First-principles data

According to r2SCAN, Th13N14 (P-1) has a ΔEf of -1.73 eV per atom.